Computed values

Q: What does PBEsol on rescaled r2SCAN geometries give for Cl bound to the C vacancy in CNTi2 [I41/amd, No. 141] (Cl next to 6 Ti, 5 N and 7 C, with one N shifted from its own site onto an C site) (remark: not checked against measurements; the lowest interstitial has a host atom off its site, which may take a high barrier to reach; in the undisturbed crystal it would dissolve less, bind to vacancies much more strongly and perhaps move faster; the small cell strains the interstitial, raising its energy; the lone vacancy reconstructs, with one N atom moved from its own site to a site of C)?
A: The Eb of interstitial Cl to the vacancy (no ZPE, Eb > 0 for attraction) is 5.41 eV and the Eb(Cl–vacancy) for interstitial Cl (positive = bound, incl. r²SCAN ZPE) is 5.41 eV.